Calculated properties

According to HSE06, wurtzite AlN with 4.17% Dy on the cation sublattice (unstressed, disorder represented by a single Al₄₆Dy₂N₄₈ quasirandom cell) (remark: the same calculation in r2SCAN+rVV10 missed its lab check) has an electromechanical coupling factor kt² of 7.7 %.
At the r2SCAN+rVV10 level, wurtzite AlN with 33.3% Y on the cation sublattice ((0001) film, -1% biaxial strain, one Al₃₂Y₁₆N₄₈ SQS) (remark: this method missed its lab check) shows an electromechanical coupling factor kt² of 11.5 %.
At the LDA level, wurtzite Ga₀.₇₅Sc₀.₂₅N with 4.17% La on the cation sublattice (unstressed, disorder represented by a single Ga₃₄Sc₁₂La₂N₄₈ quasirandom cell) (remark: not checked against measurements) shows an electromechanical coupling factor kt² of 9.0 %.
At the r2SCAN level, wurtzite GaN with 16.7% Y on the cation sublattice ((0001) film, -2% biaxial strain, one Ga₄₀Y₈N₄₈ SQS) (remark: not checked against measurements) shows an electromechanical coupling factor kt² of 2.1 %.
At the PBEsol level, Si-doped wurtzite Al₀.₇₅Sc₀.₂₅N with Si on 6.25% of cation sites and charge-compensating vacancies on 2.08% of cation sites ((0001) film, -3% biaxial strain, one Al₃₂Sc₁₂Si₃N₄₈ SQS) (remark: the same calculation in r2SCAN+rVV10 missed its lab check) shows an electromechanical coupling factor kt² of 6.6 %.
According to HSE06, wurtzite AlN with Zn on 25% of the cation sites and Ge on 25% of the cation sites (stress-free, one quasi-random Al24Zn12Ge12N48 cell) (remark: the same calculation in r2SCAN+rVV10 missed its lab check) has an electromechanical coupling factor kt² of 2.7 %.
At the PBEsol level, wurtzite GaN with 8.33% Sc on the cation sublattice ((0001) film, +3% biaxial strain, one Ga₄₄Sc₄N₄₈ SQS) (remark: not checked against measurements) shows an electromechanical coupling factor kt² of 6.6 %.
At the LDA level, w-Al₀.₇₅Sc₀.₂₅N with 4.17% As on the anion sublattice (unstressed, disorder represented by a single Al₃₆Sc₁₂N₄₆As₂ quasirandom cell) (remark: the same calculation in r2SCAN+rVV10 missed its lab check) shows an electromechanical coupling factor kt² of 13.8 %.
At the LDA level, Ca and Ti co-doped wurtzite GaN (16.7% and 16.7% of cation sites, respectively) ((0001) film, 0% biaxial strain, one Ga₃₂Ca₈Ti₈N₄₈ SQS) (remark: not checked against measurements) shows an electromechanical coupling factor kt² of 5.1 %.
At the LDA level, wurtzite ZnO with 66.7% Mg on the cation sublattice ((0001) film, -1% biaxial strain, one Mg₃₂Zn₁₆O₄₈ SQS) (remark: not checked against measurements) shows an electromechanical coupling factor kt² of 15.2 %.
According to LDA, wurtzite Ga₀.₇₅Sc₀.₂₅N with 2.08% La on the cation sublattice (unstressed, disorder represented by a single Ga₃₅Sc₁₂LaN₄₈ quasirandom cell) (remark: not checked against measurements) has an electromechanical coupling factor kt² of 8.2 %.
According to r2SCAN+rVV10, Zn and Sn co-doped wurtzite GaN (4.17% and 4.17% of cation sites, respectively) (unstressed, disorder represented by a single Ga₄₄Zn₂Sn₂N₄₈ quasirandom cell) (remark: not checked against measurements) has an electromechanical coupling factor kt² of 1.8 %.